{"formula": "Mo2PH", "sg": "P63/mmc", "xc": "linear response in PBEsol", "electron-phonon mass enhancement parameter λ": 0.27}